Simulation summary

## Na2AcSbTe4 (P2/m), neutral Te-on-Sb antisite, 32-atom cell, from the pure elements
PET-OMat-S (machine-learned potential) results
ΔEf: 1.0 eV

## SrLaTeSe (R3m), neutral Te vacancy, 28-atom cell, from the pure elements
PBEsol results
ΔEf: 4.0 eV

## SnGe3 (Pmm2), neutral Ge vacancy (next to 2 Ge and 2 Sn), 32-atom cell, Sn-rich
PBEsol results
ΔEf: 1.2 eV

## InGa3Sb4 (P3m1), neutral Ga-on-In antisite, 32-atom cell, from the pure elements
PBEsol results
ΔEf: -0.2 eV

## Ba-Pd-Au-Ga compound Ba₂PdAu₃Ga₄ (#115), point defect V_{Ga}⁰ (site 1 of 3), 30-atom supercell, referenced to the pure elements
HSE06 results
remark: doubtful: it includes the strain energy of another functional's geometry
ΔEf: 1.0 eV

## SnGe₂SiO₈ (#10), point defect V_{O}⁰ (next to 2 Ge and 1 Sn), 48-atom supercell, referenced to the pure elements
HSE06 results
remark: doubtful: it includes the strain energy of another functional's geometry
ΔEf: 4.3 eV

## Ti2VC2 (C2/m), neutral C vacancy (next to 5 Ti and 1 V), 30-atom cell, from the pure elements
PET-OMat-S (machine-learned potential) results
ΔEf: 1.9 eV

## Ca-Rh-Pt-Sn compound Ca₂RhPt₃Sn₄ (#115), point defect V_{Ca}⁰, 30-atom supercell, referenced to the pure elements
PBEsol results
ΔEf: 3.2 eV

## Sc-Pt-Ga-Al compound Sc₂Pt₂Ga₃Al (#8), point defect Sc_{Pt}⁰ (next to 1 Al, 5 Ga and 3 Sc), 32-atom supercell, referenced to the pure elements
optB88-vdW results
remark: doubtful: it includes the strain energy of another functional's geometry
ΔEf: 3.4 eV

## Mg-Ag-Sn compound MgAg₁₂Sn₃ (#123), point defect V_{Ag}⁰ (site 4 of 5), 32-atom supercell, referenced to the pure elements
r2SCAN results
ΔEf: 0.6 eV

## Cs₃RbTe₂ (cesium rubidium telluride) (#115), point defect V_{Te}⁰, 24-atom supercell, referenced to the pure elements
vdW-DF3-opt2 results
ΔEf: 3.5 eV

## Mo-Cu-Al compound Mo₅CuAl₂ (#115), point defect V_{Mo}⁰ (next to 4 Al, 2 Cu and 8 Mo), 32-atom supercell, referenced to the pure elements
r2SCAN+SOC results
remark: doubtful: it includes the strain energy of another functional's geometry
ΔEf: 2.2 eV

## LaYZnAl (F-43m), neutral La vacancy, 32-atom cell, from the pure elements
LDA results
ΔEf: 1.9 eV

## Sn₂HfF₈ (tin hafnium fluoride), point defect V_{F}⁰ (site 3 of 3) in a sheet, 33-atom supercell, referenced to the pure elements
HSE06 results
ΔEf: 5.0 eV

## Ta2VW3 (P4/mmm), neutral V-on-Ta antisite, 24-atom cell, from the pure elements
MS-B86bl results
remark: doubtful: it includes the strain energy of another functional's geometry
ΔEf: 0.2 eV

## TiMo₃S₇Se (#6), point defect V_{S}⁰ (site 7 of 7), 24-atom supercell, referenced to the pure elements
mBEEF results
remark: doubtful: it includes the strain energy of another functional's geometry
ΔEf: 2.9 eV

## GaAl₅P₃As₃ (#6), point defect Ga_{Al}⁰ (site 2 of 5), 24-atom supercell, referenced to the pure elements
HSE06 results
remark: doubtful: it includes the strain energy of another functional's geometry
ΔEf: 0.4 eV

## TiMo₂Si₂C₅ (#160), point defect V_{Mo}⁰ (site 2 of 2), 40-atom supercell, referenced to the pure elements
r2SCAN results
ΔEf: 2.9 eV

## Sc-Ag-Al compound ScAg₃Al₂ (#194), point defect Cᵢ⁰, 36-atom supercell, referenced to the pure elements
OFR2 results
remark: doubtful: it includes the strain energy of another functional's geometry
ΔEf: 0.4 eV

## Mg₃MoN₄ (magnesium molybdenum nitride) (#12), point defect V_{N}⁰ (site 2 of 3), 48-atom supercell, referenced to the pure elements
r2SCAN results
ΔEf: 3.3 eV

## Zr₅AlSb₃ (zirconium aluminum antimonide) (#193), point defect V_{Al}⁰, 36-atom supercell, referenced to the pure elements
PET-OMat-S (machine-learned potential) results
ΔEf: 1.1 eV

## Cu₇BiO₁₂ (copper bismuth oxide) (#204), point defect Bi_{Cu}⁰ (4-fold site), 40-atom supercell, referenced to the pure elements
HSE06 results
remark: doubtful: it includes the strain energy of another functional's geometry
ΔEf: -1.1 eV

## MnSnS₄ (manganese tin sulfide), point defect V_{Sn}⁰ in a sheet, 36-atom supercell, referenced to the pure elements
r2SCAN results
ΔEf: 3.0 eV

## Sc₅As₄Se (#87), point defect Scᵢ⁰, 30-atom supercell, referenced to the pure elements
PET-OMAD-S (machine-learned potential) results
ΔEf: 4.1 eV